With rev-vdW-DF2, we obtain for *CH3OH → *CH2OH + *H on Ru(0001) predosed with oxygen to 11.8 atoms nm⁻² (supercell area of 1.02 nm²) (remark: this method missed its lab check on clean surfaces' barriers; the barrier may be too high, as the path starts above the reactants' lowest state) an activation barrier relative to the adsorbed reactant of 1.26 eV, a transition-state energy relative to the separately adsorbed products of 0.60 eV, a TS energy vs. gas-phase reactant of 0.53 eV and a difference in gas-referenced transition-state energy between the covered and clean surfaces (covered − clean) of 0.64 eV. Calculations on vacancy-assisted Be migration in tetragonal MoSi2 [#139] (occupying the Si lattice site, associated with a missing Si atom) with PBEsol on r²SCAN geometries (remark: the same calculation in r2SCAN missed its lab check; may not be converged with the cell's size) yield an extrinsic diffusion activation energy (fixed vacancy concentration) of 1.01 eV. With CCSD(T)//ωB97X-D3(BJ), we obtain for dissociative electron capture by GeCl3(O2CH) in the gas phase giving GeCl3 + O2CH⁻ (remark: not checked against measurements) a 0 K thermochemical limit for the reaction of 0.48 eV. Calculations on Be on Ga's site next to Ge on Ga's site in β-Ga2O3 [C2/m] (charge +1, spin 1/2, on the Ga site with 4 O at a mean 1.84 Å and the Ga site with 4 O at a mean 1.84 Å, about C1 symmetry, nucleus: O with 1 Be at 1.90 Å and 2 Ga at 2.09 to 2.12 Å, with the most spin) with r²SCAN on HSE06 geometries (remark: in a test radical the isotropic part was over 25% off the all-electron value) yield an a_iso(¹⁷O) of -103 MHz and a ¹⁷O anisotropic hfi parameter (A∥ − a)/2 of -124 MHz. Calculations on hafnium-doped wurtzite AlN (6.25% of the cation sites) with 2.08% compensating cation vacancies ((0001) epitaxial film, biaxial strain of -1%, alloy modelled by one Al44Hf3N48 SQS, spatially uniform P reversal passing through hexagonal BN-like layers) with DFT (LDA) (remark: not checked against measurements) yield a ferroelectric switching energy barrier of 396.2 meV per formula unit, an energy difference between the reversed and initial states at fixed dopant positions of 2.9 meV per formula unit and a c-axis spontaneous polarization, half the polarization change on switching of 134.3 μC/cm2. With TASK, we obtain for an O vacancy near the polar 4H-SiC/SiO2 interfaces (model 3) (a-SiO2, 2.7 Å from interface 1 with the Si-terminated (0001) face of 4H-SiC, 2-Si-bonded site) (remark: one site in one model; shallow levels aren't counted) a favoured charge state with the Fermi energy at the 4H-SiC VBM of 2 e and a stable charge state at the CBM of 4H-SiC of 0.00 e. With optB88-vdW//rev-vdW-DF2, we obtain for CH2CHCH(CH2)O(ads) → CH2CHCHCH2(ads) + O(ads) on the Ir(100) surface (remark: not checked against measurements) a reaction energy E_rxn, non-interacting separate adsorbates of -0.60 eV. With LC-ωPBE-D3(BJ)/SMD//B3LYP-D4, we obtain for neutral Y–O bond hydrolysis in Y(OH)F(H2O)–OY(OH)2(H2O) (Y2O3 cluster model) in water (+3 explicit H2O, pure H2O, hydrolysis) (remark: this method missed its lab check; the metal has fewer neighbors than in many solids, so may react far more easily than its film; the metal may hold too few waters; ωB97M-V's barriers on metals are below measured ones; forms with a further bridge, which can be much lower, were left out) a Gibbs free energy of activation ΔG‡ at 25 °C for the greatest climb from the reactants or any previously reached minimum of 34.6 kJ/mol and a log10(k_Eyring/s⁻¹) per bond at 25 °C in pure water of 6.7.